Computed values

aqueous conversion of [Cu(C2H4N4)(H2O)5]²⁺ (octahedral, doublet, ligand bound by 1 ring N, protonated at ring N) to [Cu(C2H4N4)(H2O)4]²⁺ (square pyramidal, doublet, ligand bound by 1 ring N, protonated at ring N), balanced by liquid water; ligand, in any protonation state: 3-amino-1,2,4-triazole / r²SCAN-D4/SMD//B3LYP-D4 with no outer waters (remark: not checked against measurements) / standard Gibbs free energy change at 25 °C: 6.0 kJ/mol